First-principles data

compound & space group & system & theory & cell volume per atom [Å^3/atom] \\
\hline
Sr2BrI3 & P3m1 & - & PBE+D3(BJ) & 42.4 \\
CuPt-ordered Ga$_{0.5}$Al$_{0.5}$As & - & at 1 GPa & GFN1-xTB (tight binding) & 22.5 \\